DFT results

formula	system	method	remark	result
originally adsorbate-free amorphous InGaZnO4 following an uptake of 12.0 HCl per nm²	1.16 nm² slab cell	r²SCAN+rVV10	a rebuilt layer, which a real surface needn't reach; one patch of a glass that a learned potential made	mean QTAIM (Bader) atomic charge in the starting surface, surface O subsequently bonded to 1 added H -1.27 e; avg. Bader partial charge, surface O carrying 1 added H, after modification -1.28 e; mean length of the intact back bonds to Ga, In, Zn before the modification (surface O bonded to 1 H of the added atoms) 1.898 Å; mean length of the intact back bonds to Ga, In, Zn after the modification (surface O bonded to 1 H of the added atoms) 1.927 Å
bare RuAl(110)	Si atom (in C2H6Si; bonded to 2 C, and to 2 Ru of the surface) of reacted SiMe3Cl (split into C2H6Si (on Ru), CH3 (on Ru) and Cl (on Al and Ru)), coverage 1.00 per nm²	r²SCAN on r²SCAN+rVV10 geometries	other products may be lower	ground-state partial charge on Si from Bader analysis 1.83 e; QTAIM charge of Si in the presence of the core hole, including the hole's charge 0.77 e; number of electrons gained by the adsorbate on core-hole formation from Bader analysis, which overestimates the charge transfer 1.41
aqueous Si-N scission with H3PO4 as the etching species (Si(OH)3-NHCH3 cluster for SiCN)	plus 3 explicit H2O, etchant conc. 1 M, proceeding associatively	LC-ωPBE-D3(BJ)/SMD//B3LYP-D4	this method missed its lab check; ωB97M-V's Si-N barriers are far below those from measured etch rates	activation free energy at 25 °C (largest rise from the reactants or any earlier minimum) 34.0 kJ/mol; base-10 logarithm of the per-bond Eyring rate in s⁻¹ at 25 °C and an etchant concentration of 1 mol L⁻¹ 6.8
reaction Rh(acac)(cod)* → Rh(CH3C(O)CHC(CH2)O)(cod)* + H* on Rh(111) precovered with 10.2 H per nm²	1.57 nm² cell, acac: acetylacetonate, cod: 1,5-cyclooctadiene	optB88-vdW//rev-vdW-DF2	the same calculation in rev-vdW-DF2 missed its lab check on clean surfaces' barriers; any barrier to entering the layer is left out	transition-state energy relative to the gas-phase reactant -1.74 eV